Calculated properties

* CuZnGaSe3 [Cm, monoclinic], chromium atom occupying a zinc lattice site, defect formation energy minimized over growth conditions: r2SCAN with HSE06 band edges formation energy with Fermi level in mid gap 1.02 eV
* La4B4Br5(0 0 1) surface [C2/m, monoclinic], terminated by a half layer of Br over Br and La: r2SCAN+rVV10 tensile surface stress averaged over directions -0.1 N/m
* LaIn2 [Imma, orthorhombic], neutral missing indium atom, in the indium-rich limit: DFT-r2SCAN formation energy 1.68 eV
* chalcopyrite ZnSiP2 [I-42d], P vacancy: r2SCAN with HSE06 band edges emission width at 300 K (electron capture at charge +1) 0.28 eV
* TlPdH2F8 [P-1, triclinic]: r2SCAN+rVV10 layer electron affinity 6.59 eV, layer thickness between outermost nuclei 2.61 Å, layer spacing in the crystal 3.60 Å, shortest contact between layers 2.55 Å
* Mo0.238Cr0.762Si2 [P6222], random alloy: DFT-r2SCAN volume 12.0 Å³ per atom
* RbSm3F10 [Fm-3m], (100) surface, ending in Sm over half a plane of Rb and 4 F, from the bulk band edges: DFT-HSE06 (remark: 4f levels left out) electron affinity -0.01 eV
* Sc2Ge1.3Si0.7O7 [C2/m, monoclinic], random substitutional alloy: DFT-HSE06 calculated band gap with spin-orbit coupling 6.46 eV, calculated least direct gap 6.61 eV, calculated gap bowing 0.07 eV
* hexagonal La2O3 [P-3m1], interstitial Au: DD-RSH-CAM (remark: further charges may be stable) transition level above valence band (+3/+1) 2.13 eV, transition level below conduction band (+3/+1) 4.16 eV, transition level above valence band (+1/-1) 4.09 eV, transition level below conduction band (+1/-1) 2.21 eV
* Sr0.25Ba0.75Gd2O4 [Pnma, orthorhombic], random substitutional alloy: DFT-r2SCAN mean nearest neighbour distances (Sr–O) 2.75 Å, mean nearest neighbour distances (Ba–O) 2.82 Å
* ordered Sc2Se0.5S2.5 [C2/m, monoclinic], chlorine atom occupying a sulfur lattice site, Wyckoff 4i, at 0.34 0 0.67 in direct coordinates: r2SCAN with HSE06 band edges (remark: Its formation energy is below zero at every Fermi level, so either the crystal takes up this defect in bulk, or a competing phase that would limit it isn't listed) transition level above valence band (+1/0) 0.97 eV, transition level below conduction band (+1/0) 0.02 eV
* ordered Cd0.5Zn0.5Te [R3m, rhombohedral], fluorine atom occupying a tellurium lattice site, 3a position (0, 0, 0.13), optimal growth conditions for forming this defect: r2SCAN+rVV10 with HSE06 band edges formation energy with Fermi level in mid gap 1.69 eV